According to r2SCAN, the (101) surface of BeSiS3 in P-42m has an ionisation energy of 6.48 eV.